Calculations on substitutional arsenic on the palladium site (As_Pd) in A15 PdV3 in Pm-3n (dopant: As, 25%) with HSE12 yield a near-Fermi-level density of states (DOS, window half-width ≈ 0.4 eV) of 0.498 states/eV per atom.